Simulation summary

| Compound | Symmetry | Theory | Atomic volume [A^3/atom] |
|---|---|---|---|
| TcNb5Ge4 | #83 | r2SCAN meta-GGA | 16.3 |
| UMnPbSrO6 | #7 | r²SCAN+U | 14.4 |
| GaScN2 | #26 | r2SCAN meta-GGA | 12.8 |
| Pd3K4Cs2C6 | #157 | r2SCAN meta-GGA | 25.9 |
| Ir2PtRbO6 | #65 | r2SCAN meta-GGA | 12.3 |
| VBaCsSe4 | #62 | r2SCAN meta-GGA | 34.5 |
| MgSi10C10 | P3m1 | DFT (PBEsol) | 10.6 |
| Ti4NbN4 | I4/m | r2SCAN meta-GGA | 10.7 |
| SrLaZnTl | P4/nmm | r2SCAN meta-GGA | 30.5 |
| Rb2BiSbF8 | P21 | r2SCAN meta-GGA | 17.0 |
| Bi3Al2GaInAs | #25 | r2SCAN meta-GGA | 31.0 |
| CdPb2S3 | #164 | r2SCAN meta-GGA | 24.4 |